Computed values

Q: What does r²SCAN on r²SCAN+rVV10 geometries give for a surface N atom (bonded to H and Si, and to B of the adsorbate; donating an H bond to N; level with the adsorbate-free surface's top heavy atom) beside the adsorbed product of the step N-H* + BCl3 → N-BCl2* + HCl on β-Si₃N₄(0001) (6.0 NH₂/nm², 6.0 NH/nm²) (areal coverage of 0.67 per square nanometer) (remark: the product may have lower forms)?
A: The ground-state QTAIM charge of N is -2.00 e and the Q_Bader of N (final state, incl. core-hole charge) is -1.60 e.